[r2SCAN molecular dynamics] bare W(100), one impact of a neutral 25 eV He atom, incident along the normal, on a line that passes 1.36 Å from W at the top and 1.23 Å from W 1.5 Å below the top, slab at 0 K, depths below the host's highest atom, negative above it (remark: the slab is thin for this impact; one trajectory, not a mean): instantaneous penetration depth of the projectile at 12.2 fs = 0.64 Å, instantaneous penetration depth of the projectile at 14.7 fs = 1.18 Å, instantaneous penetration depth of the projectile at 19.1 fs = 1.86 Å, instantaneous penetration depth of the projectile at 27.4 fs = 3.91 Å, instantaneous penetration depth of the projectile at 42.1 fs = 7.72 Å, instantaneous penetration depth of the projectile at 54.6 fs = 10.87 Å
[r2SCAN molecular dynamics] uncovered Pt(111) substrate, one impact of a neutral 6.8 eV Xe atom, incident at 45° from the normal, on a line that passes 1.08 Å from Pt at the top and 1.87 Å from Pt at the top, slab at 0 K, depths below the host's highest atom, negative above it (remark: one trajectory, not a mean): instantaneous penetration depth of the projectile at 129.6 fs = -1.79 Å, instantaneous penetration depth of the projectile at 135.6 fs = -1.79 Å, instantaneous penetration depth of the projectile at 193.4 fs = -2.41 Å, instantaneous penetration depth of the projectile at 247.1 fs = -3.23 Å, instantaneous penetration depth of the projectile at 273.9 fs = -3.63 Å, instantaneous penetration depth of the projectile at 327.8 fs = -4.43 Å